First-principles data

1. Fe2MnCo5Al4 (I4/mmm): r2SCAN+rVV10 density of states within about 0.4 eV of the Fermi energy 0.318 states/eV per atom, electron spin polarization in an energy window around EF 15.65 %, largest local spin magnetic moment μ_spin 3.320 μ_B, energy of mixing ΔE_mix (reference states: FeCo3Al2 and FeMn3Al2, both in space group P4/mmm) 26.10 meV per atom
2. B2GaN2P (P3m1): HSE06+D3(BJ) density of states within about 0.4 eV of the Fermi energy 0.070 states/eV per atom
3. Al8Cu3Ni (Pm-3m), keeping the NiPt3Al8 lattice: MS-B86bl (remark: doubtful) density of states within about 0.4 eV of the Fermi energy 0.298 states/eV per atom
4. ordered Cd0.5Hg0.5Se (P4/mmm): PBEsol density of states within about 0.4 eV of the Fermi energy 0.318 states/eV per atom, maximum zone-centre vibrational frequency of the computational cell 165.7 cm-1
5. CoIr2 (P-3m1): HSE06 density of states within about 0.4 eV of the Fermi energy 0.587 states/eV per atom, electron spin polarization in an energy window around EF 6.69 %, largest local spin magnetic moment μ_spin 2.264 μ_B
6. ordered Ba0.25Sr0.25Ca0.5N2 (P2): r2SCAN+D4 density of states within about 0.4 eV of the Fermi energy 0.461 states/eV per atom
7. ordered MgZn0.25Cd0.75Ga (P-43m): PBEsol density of states within about 0.4 eV of the Fermi energy 0.350 states/eV per atom
8. Ag3O4Sb (P-43n), uniaxial strain ∥ [110]: +2%, transverse dimensions constant: r2SCAN density of states within about 0.4 eV of the Fermi energy 0.343 states/eV per atom, total energy per atom referenced to zero strain 1.378 meV per atom, stress along the uniaxial loading direction (positive for tension) 1.554 GPa
9. ordered MgTaI0.5Br3.5 (Cm): rVV10 density of states within about 0.4 eV of the Fermi energy 0.401 states/eV per atom
10. PdNiSn4 (P4/mmm): PBEsol density of states within about 0.4 eV of the Fermi energy 0.408 states/eV per atom
11. PdAuSn4 (P4/mmm): LDA density of states within about 0.4 eV of the Fermi energy 0.478 states/eV per atom
12. C2CrNb (P4/mmm): HISS density of states within about 0.4 eV of the Fermi energy 0.122 states/eV per atom, electron spin polarization in an energy window around EF -4.83 %, maximum zone-centre vibrational frequency of the computational cell 652.9 cm-1, largest local spin magnetic moment μ_spin 2.596 μ_B, energy of mixing ΔE_mix (reference states: NbC and CrC, both in space group Fm-3m) -83.31 meV per atom
13. PdSi2Zr2 (C2/m): BEEF-vdW density of states within about 0.4 eV of the Fermi energy 0.628 states/eV per atom
14. ordered Sn0.25Si0.75 (P3m1), keeping the GeSi3 lattice: HISS+SOC density of states within about 0.4 eV of the Fermi energy 0.051 states/eV per atom
15. 3R-NbSe2: r2SCAN+D3(BJ) density of states within about 0.4 eV of the Fermi energy 0.716 states/eV per atom
16. Hf2S2Se3TeV (Cm): r2SCAN+D3(BJ) density of states within about 0.4 eV of the Fermi energy 0.313 states/eV per atom, electron spin polarization in an energy window around EF 52.77 %, largest local spin magnetic moment μ_spin 1.374 μ_B, energy of mixing ΔE_mix (reference states: Hf3S2Se3Te and V3S2Se3Te, both in space group Cm) 41.50 meV per atom